Computed values

PBE run on lanthanum titanium tantalum oxide LaTi₂TaO₈ [I4̄m2], (100) slab, 10.6 Å film finished: ionization energy = 6.7 eV
LDA run on MoSSe [Cm], 2D form, 1 layer (remark: doubtful) finished: ionization energy = 5.6 eV
PBEsol run on BeZnSTe (010) surface [Cm], 5.8 Å film finished: ionization energy = 5.7 eV
PBE run on phenacite-type Ge₃N₄ (0001) surface, 7.7 Å film finished: ionization energy = 5.9 eV
LDA run on tetragonal YOCl (100) surface, 3.9 Å film finished: ionization energy = 7.4 eV
HSE06@PBE run on yttrium aluminum nitride YAl₂N₃ [Cmc2₁], (110) slab, 10.0 Å film finished: ionization energy = 4.6 eV
PBE+D3 run on Zn2SSe [P3m1], (11-20) surface, 7.8 Å film finished: ionization energy = 6.0 eV
HSE06@PBE run on cadmium mercury telluride CdHgTe₂, slab cut parallel to the (112̄0) plane, about 7 Å thick ({110} on the underlying cubic axes), with Se for the outermost Te finished: ionization energy = 5.9 eV
PBEsol run on gallium aluminum nitride GaAlN₂, slab cut parallel to the (112̄0) plane, about 8 Å thick finished: ionization energy = 5.7 eV
HSE06@PBE run on wurtzite MgSe (112̄0) surface [P6₃mc], 4.2 Å film finished: ionization energy = 7.0 eV
r2SCAN run on Ge₃AsP₂, 2D form (remark: doubtful) finished: ionization energy = 5.7 eV
WC run on W₂MoS₄Se₂, 2D form finished: ionization energy = 5.6 eV